GGA-PBEsol predicts that the $\mathrm{V_{O}}^{×}$ defect in Ba$_{3}$OSn (Imma) (30-atom supercell) (remark: doubtful: the moment doesn't fit the electron count, so bands are partly filled on this k-mesh) has a M$_{tot}$ per cell of 1.191 Bohr magnetons and a largest local spin magnetic moment μ$_{spin}$ of 0.031 Bohr magnetons.
WC predicts that the (100) Br$_{3}$INa surface (P-1) (11.1 Å thick film) has an E$_{vac}$ − E$_{CBM}$ of 4.81 eV.
WC gives the (110) AgAuMg$_{2}$ surface (Fm-3m) (13.9 Å thick film) (remark: doubtful: it includes the strain energy of another functional's geometry) an E$_{surf}$ of 0.97 J/m^2.
MN12-SX predicts that InGa3P4 (Pm-3m) (remark: doubtful: the k-mesh, or the interpolation on it, may be too coarse) has a density of states within about 0.4 eV of the Fermi energy of 0.396 states/eV per atom.
r²SCAN predicts that the $\mathrm{W_{Hf}}$ defect in full-Heusler HfNi$_{2}$Sn (Fm-3m) (1 out of 8) has a density of states within about 0.4 eV of the Fermi energy of 0.445 states/eV per atom.
r²SCAN predicts that LaPtAuGa2 (P4/nmm) has an a of 4.425 Å, a lattice parameter c of 10.32 Å, a crystallographic density D$_{x}$ of 11.02 g/cc, a mean nearest-neighbor separation of 2.688 Å and a shortest interatomic contact of 2.462 Å.
MEAM (force field) predicts that the (11-20) Ni$_{6}$Pd surface (R-3m) (3.8 Å thick film) has an E$_{surf}$ of 1.85 J/m^2.
GGA-PBEsol gives HfAu5 (C2/m) a computed band-gap energy of 0.00 eV.
r²SCAN+SOC predicts that a neutral Al-on-Y antisite (next to 1 Al and 7 Zn) in Y6Zn5Al (Cmmm) (36-atom cell) has a density of states within about 0.4 eV of the Fermi energy of 0.671 states/eV per atom.
GGA-PBEsol predicts that the (11-20) Co$_{2}$Ni$_{3}$Pt$_{2}$ surface (R3m) (3.9 Å thick film) has a density of states within about 0.2 eV of the Fermi energy of 1.428 states/eV per atom, a spin polarisation of the electronic states near the Fermi level of -66.57 % and a largest local spin magnetic moment μ$_{spin}$ of 2.049 Bohr magnetons.
r²SCAN+rVV10 predicts that the (010) double perovskite Ca$_{2}$CoO$_{6}$Te surface (8.4 Å thick film) has a largest local spin magnetic moment μ$_{spin}$ of 2.748 Bohr magnetons.
r²SCAN gives TiMo2Mn (F-43m) an a of 6.117 Å.
r²SCAN predicts that Zr4MoGa3 (I4/mcm) has a crystallographic density D$_{x}$ of 7.420 g/cc, a mean nearest-neighbor separation of 2.751 Å, an a of 10.67 Å, a lattice parameter c of 5.272 Å and a mean nearest-neighbour (NN) distance of molybdenum for a coordination number of 6 of 2.667 Å.
GGA-PBEsol predicts that the (110) N$_{2}$ScZr surface (P4/mmm) (6.8 Å thick film) has a density of states within about 0.2 eV of the Fermi energy of 0.209 states/eV per atom.
HSE predicts that the $\mathrm{As_{Se}}$ defect (site 1 of 3) in Be$_{2}$Se$_{3}$Zn (Cc) (1 out of 18) (remark: doubtful: it includes the strain energy of another functional's geometry) has a substitution energy E$_{sub}$ of 2.53 eV.
vdW-DF2 predicts that CuO$_{3}$Si (Pmma) (remark: not the ground state) has a largest local spin magnetic moment μ$_{spin}$ of 0.619 Bohr magnetons.
PBEsol+DMFT gives the $\mathrm{Pt_{Ni}}$ defect (site 1 of 3) in Ca$_{2}$Ni$_{3}$P$_{4}$ (P-4m2) (1 out of 12) a largest long-lived d-shell local moment in the paramagnetic state of 0.072 Bohr magnetons and a max. instantaneous d moment of 0.979 Bohr magnetons.
r²SCAN+D3(BJ) predicts that Hf$_{3}$Se$_{8}$Ti (R-3m) has an a of 7.404 Å and a lattice parameter c of 18.94 Å.
r²SCAN gives the $\mathrm{V_{Ge}}^{×}$ defect (site 3 of 7) in Ge$_{7}$Sn$_{3}$ (Imm2) (30-atom cell, Sn-rich growth conditions) an E$_{f}$ of 2.66 eV.
r²SCAN gives Cu substituting for Mg (site 1 of 2) in beta-MgMoO4 (C2/m) (1 in 4) a substitution energy E$_{sub}$ of 5.32 eV.
HSE predicts that β-BiNbO$_{4}$ (remark: doubtful: it includes the strain energy of another functional's geometry) has a ΔE$_{f}$ of -2.20 eV per atom.
HSE predicts that the $\mathrm{Si_{Zr}}^{×}$ defect (13-fold site) in Pt$_{4}$Si$_{4}$Zr$_{3}$ (Immm) (33-atom supercell) has a density of states within about 0.4 eV of the Fermi energy of 0.267 states/eV per atom.
GGA-PBEsol gives a film with its surfaces parallel to the (10-10) planes of Cd$_{2}$MgS$_{3}$ (approximately 10 Å thick, {211} in cubic notation) an E$_{vac}$ − E$_{CBM}$ of 4.54 eV.
HSE predicts that N$_{18}$W$_{17}$Zn (R3m) (remark: doubtful: the average over energy may be far from the value at the Fermi level itself, and can even change the other way) has a density of states within about 0.4 eV of the Fermi energy of 0.359 states/eV per atom.